First-principles data

Q: What does PBEsol give for Cu2YGe2 (116) (space group I4/mmm, No. 139)?
A: The work function Φ is 4.0 eV.

Q: What does a learned potential, harmonic, on a structure that the potential relaxed and DFT didn't give for Ni7SbAs2 (space group P63cm) (element: Sb)?
A: The wavenumber of the lowest-lying q = 0 optical phonon computed with an ML potential (negative for an unstable mode) is 34 cm^-1, the highest Γ-point phonon frequency without LO-TO splitting (machine-learning potential) is 313 cm^-1, the minimum phonon frequency over cell-doubling q-points with a machine-learned interatomic potential (negative values denote imaginary frequencies) is 24 cm^-1, the largest imaginary phonon frequency from a machine-learning potential (given as negative, 0 if none) is 0 cm^-1, the upper limit of the phonon spectrum predicted by an ML potential is 314 cm^-1 and the average phonon frequency from a machine-learning interatomic potential is 170 cm^-1.

Task: estimate the r²SCAN, with independent particles result for NiSr2Ba6 (space group Fm-3m, No. 225).
Answer: extinction coefficient κ of the film at a wavelength of 193 nm 0.84 and film refractive index at 193 nm 0.57

Q: What does r2SCAN give for Hf2GaC (space group P63/mmc)?
A: The formation energy is -0.8 eV/atom.